inward diffusion of P at the Nb(110) surface (1.6 P atoms/nm², from its most stable site on the surface to that 2.15 to 4.3 Å deep) was studied in RPBE on rescaled rev-vdW-DF2 geometries (remark: not checked against measurements), where its overall barrier (without zero-point energy) equals 3.43 eV.

Within rev-vdW-DF2, the reaction (CH3)2NNH2* → CH3N(CH2)NH2* + H* on Co(0001) is found to have a C-H distance in the transition state (breaking bond) of 1.50 Å, a magnitude of the transition state's imaginary frequency (rigid slab) of 988 cm-1, a net Bader charge on the adsorbate in the transition state of -0.12 e and a zero-point correction to the forward barrier of -0.17 eV.

Within ωB97M-V/SMD//B3LYP-D4, the intermediate in the aqueous cleavage of the Si-O bond of Si(CH3)2-O in the ring Si(CH3)2O(SiH2O)3 (a cluster model of a low-k organosilicate) by F⁻ (3 further explicit waters, etchant at 1 mol/L, associative path; at this point: adduct) is found to have a Si-O Wiberg bond order (bond to the leaving group) of 0.46, an intrinsic atomic orbital charge on the central Si of 1.68 e, an intrinsic atomic orbital charge on the leaving O of -1.01 e and a Si-F Wiberg bond order (new bond) of 0.39.

One impact of a neutral 25 eV He atom on rearranged amorphous Si3N4 with NH2 and NH groups (normal impact, in-plane distance from the aim point 1.12 Å for N (depth 4.2 Å) and 0.41 Å for Si (depth 5.2 Å), sample at 0 K, depths referenced to the topmost host atom, negative outward) was studied in r2SCAN molecular dynamics (remark: the pseudopotentials make the closest collision's repulsion too low; one trajectory, not a mean; a learned potential made the glass), where its distance from the projectile to its nearest atom (at 54.3 fs) equals 3.04 Å.

Within rev-vdW-DF2, the band of the C-H stretch of CH3 bonded to O (the highest in wavenumber of 3 such; one mode per cell) at the reacting site before the step OMe* + H* → MeOH (earlier: MeOH dissociates at a bond to H) on bare Ir(111) (1.0 nm² cell) (remark: such values missed their lab check in r2SCAN+rVV10) is found to have a harmonic wavenumber of 2952 cm-1.

Within harmonic transition-state theory on optB88-vdW//rev-vdW-DF2, chlorine transfer from adsorbed SiClI3 to the Si-terminated (10-11) surface of hexagonal MoSi2 to form adsorbed SiI3 (remark: the same calculation in rev-vdW-DF2 missed its lab check on barriers; the surface itself rearranges) is found to have a log10 of the forward rate constant in s⁻¹ (200 °C) of 4.1, a log10 of the forward rate constant in s⁻¹ (300 °C) of 5.7, a log10 of the forward rate constant in s⁻¹ (400 °C) of 6.9 and a log10 of the reaction probability per collision from the gas (300 °C) of -4.7.

Within LAK on r2SCAN geometries, a Ga atom (neighbours O at 1.81, 1.86, 1.87 and 1.89 Å; nearest metal Zn at 2.94 Å; 4.55 Å from the defect) at an O vacancy holding one H (charge 0; as H on metal; the missing O was bonded to 2 In and 1 Zn; nearest metals In at 2.1 Å, Zn at 2.5 Å, In at 2.5 Å, Zn at 2.6 Å and Zn at 3.7 Å) in low-density a-InGaZnO4 model with ρ = 4.75 g·cm⁻³ (remark: a learned potential made the glass; this form is never the stable one in HSE06) is found to have a net s spin on the atom (in its PAW sphere) of 0.004 electrons, a net p spin on the atom (in its PAW sphere) of 0.005 electrons and a net d spin on the atom (in its PAW sphere) of 0.001 electrons.

The band of the umbrella of CH3 bonded to Si (3 modes per cell) at the reacting site after the step Si-H* + SiMe3(NMe2) → Si-SiMe3* + HNMe2 on Si0.5Ge0.5(100)-(2×1), with one H on each dimer atom (1.2 nm² cell) was studied in PBEsol (remark: not checked against measurements; one random arrangement of the alloy; the product may have lower forms), where its infrared intensity (per cell, field normal to the surface) equals 5.2 km/mol.